First-principles data

DFT (r2SCAN) run on Zn2Pt3O8 [C2/m] (remark: elastically unstable) finished: elastic stiffness constant C11 = 154 GPa, elastic stiffness constant C12 = 83.2 GPa, elastic stiffness constant C13 = 135 GPa, elastic stiffness constant C22 = 299 GPa, elastic stiffness constant C23 = 119 GPa, elastic stiffness constant C33 = 310 GPa
DFT (r2SCAN) run on SrCaAs2O7 [P-1] finished: elastic stiffness constant C11 = 127 GPa, elastic stiffness constant C12 = 30.0 GPa, elastic stiffness constant C13 = 47.3 GPa, elastic stiffness constant C22 = 133 GPa, elastic stiffness constant C23 = 35.1 GPa, elastic stiffness constant C33 = 116 GPa
r2SCAN+rVV10 run on As₂SeS₂ [R-3m] finished: elastic stiffness constant C11 = 121 GPa, elastic stiffness constant C12 = 38.3 GPa, elastic stiffness constant C13 = 17.5 GPa, elastic stiffness constant C33 = 39.9 GPa, elastic stiffness constant C44 = 17.4 GPa, elastic stiffness constant C14 = -6.9 GPa
DFT (r2SCAN) run on kurgantaite (SrCaB₅O₉Cl·H₂O) finished: elastic stiffness constant C11 = 201 GPa, elastic stiffness constant C12 = 58.3 GPa, elastic stiffness constant C13 = 47.1 GPa, elastic stiffness constant C22 = 154 GPa, elastic stiffness constant C23 = 41.8 GPa, elastic stiffness constant C33 = 146 GPa
DFT (r2SCAN) run on tribarium tungstate [Fm-3m] (remark: elastically unstable) finished: elastic stiffness constant C11 = 221 GPa, elastic stiffness constant C12 = 43.5 GPa, elastic stiffness constant C44 = -41.7 GPa
DFT (r2SCAN) run on Sr₄PdAg [C2/c] (remark: elastically unstable) finished: elastic stiffness constant C46 = 3.9 GPa
DFT (r2SCAN) run on Cu₆Zn [R-3] finished: elastic stiffness constant C11 = 252 GPa, elastic stiffness constant C12 = 117 GPa, elastic stiffness constant C13 = 96.3 GPa, elastic stiffness constant C33 = 272 GPa, elastic stiffness constant C44 = 46.7 GPa, elastic stiffness constant C14 = 15.8 GPa
DFT (r2SCAN) run on NiTiVS4 [Cm] finished: elastic stiffness constant C46 = 4.5 GPa
DFT (r2SCAN) run on Cu3Zn2Al [Cmmm] finished: elastic stiffness constant C11 = 242 GPa, elastic stiffness constant C12 = 38.8 GPa, elastic stiffness constant C13 = 131 GPa, elastic stiffness constant C22 = 242 GPa, elastic stiffness constant C23 = 130 GPa, elastic stiffness constant C33 = 144 GPa
r2SCAN+rVV10 run on C₁₆H₂₆Cl₄N₂O₈Pt [P-1] finished: elastic stiffness constant C24 = 3.5 GPa, elastic stiffness constant C25 = -1.3 GPa, elastic stiffness constant C26 = 3.4 GPa, elastic stiffness constant C34 = 4.6 GPa, elastic stiffness constant C35 = -6.2 GPa, elastic stiffness constant C36 = -1.3 GPa
DFT (r2SCAN) run on Mn₃CrS₆ [R-3] finished: elastic stiffness constant C15 = 10.7 GPa
DFT (r2SCAN) run on Ca₃Au₄Zn₇ [C2/m] finished: elastic stiffness constant C44 = 36.2 GPa, elastic stiffness constant C55 = 20.9 GPa, elastic stiffness constant C66 = 23.4 GPa, elastic stiffness constant C15 = -5.8 GPa, elastic stiffness constant C25 = -4.9 GPa, elastic stiffness constant C35 = 4.5 GPa
DFT (r2SCAN) run on ZrNbN [P4/nmm] finished: elastic stiffness constant C11 = 318 GPa, elastic stiffness constant C12 = 146 GPa, elastic stiffness constant C13 = 140 GPa, elastic stiffness constant C33 = 394 GPa, elastic stiffness constant C44 = 102 GPa, elastic stiffness constant C66 = 127 GPa
DFT (r2SCAN) run on MnPd₄Au [C2/m] finished: elastic stiffness constant C46 = -21.8 GPa
DFT (r2SCAN) run on BaMgPd2Ga2 [P-3m1] finished: elastic stiffness constant C11 = 122 GPa, elastic stiffness constant C12 = 48.4 GPa, elastic stiffness constant C13 = 35.8 GPa, elastic stiffness constant C33 = 90.8 GPa, elastic stiffness constant C44 = 23.5 GPa, elastic stiffness constant C14 = 12.7 GPa
DFT (r2SCAN) run on Sr₃In₃Al₂ [Cmcm] finished: elastic stiffness constant C44 = 26.2 GPa, elastic stiffness constant C55 = 36.5 GPa, elastic stiffness constant C66 = 28.4 GPa
DFT (r2SCAN) run on MnRhZn₆ [Fm-3m] finished: elastic stiffness constant C11 = 163 GPa, elastic stiffness constant C12 = 102 GPa, elastic stiffness constant C44 = 74.4 GPa
DFT (r2SCAN) run on Hf₇S₁₂ [P-1] finished: elastic stiffness constant C11 = 153 GPa, elastic stiffness constant C12 = 37.5 GPa, elastic stiffness constant C13 = 29.7 GPa, elastic stiffness constant C22 = 153 GPa, elastic stiffness constant C23 = 33.3 GPa, elastic stiffness constant C33 = 80.9 GPa
DFT (r2SCAN) run on Ti9ZnAl2 [P4/mmm] finished: elastic stiffness constant C11 = 161 GPa, elastic stiffness constant C12 = 76.3 GPa, elastic stiffness constant C13 = 84.1 GPa, elastic stiffness constant C33 = 169 GPa, elastic stiffness constant C44 = 87.6 GPa, elastic stiffness constant C66 = 87.5 GPa
DFT (r2SCAN) run on Zr₂Nb₃Ga₄ [P2₁/c] finished: elastic stiffness constant C11 = 267 GPa, elastic stiffness constant C12 = 102 GPa, elastic stiffness constant C13 = 78.0 GPa, elastic stiffness constant C22 = 270 GPa, elastic stiffness constant C23 = 85.8 GPa, elastic stiffness constant C33 = 284 GPa
DFT (r2SCAN) run on Co₃NiAs₁₂ [R-3] finished: elastic stiffness constant C15 = 0.7 GPa
DFT (r2SCAN) run on K₃LiPb₃O₈ [R-3m] finished: elastic stiffness constant C11 = 149 GPa, elastic stiffness constant C12 = 55.2 GPa, elastic stiffness constant C13 = 32.9 GPa, elastic stiffness constant C33 = 111 GPa, elastic stiffness constant C44 = 28.0 GPa, elastic stiffness constant C14 = -6.2 GPa
DFT (r2SCAN) run on Ca2AuSi3 [Fmmm] finished: elastic stiffness constant C11 = 215 GPa, elastic stiffness constant C12 = 22.0 GPa, elastic stiffness constant C13 = 60.7 GPa, elastic stiffness constant C22 = 105 GPa, elastic stiffness constant C23 = 21.5 GPa, elastic stiffness constant C33 = 216 GPa
r2SCAN+U run on Sr₂Fe₂(PO₄)₃F₂ [P-1] finished: elastic stiffness constant C44 = 39.6 GPa, elastic stiffness constant C55 = 33.3 GPa, elastic stiffness constant C66 = 50.9 GPa, elastic stiffness constant C14 = 3.7 GPa, elastic stiffness constant C15 = 3.7 GPa, elastic stiffness constant C16 = -6.2 GPa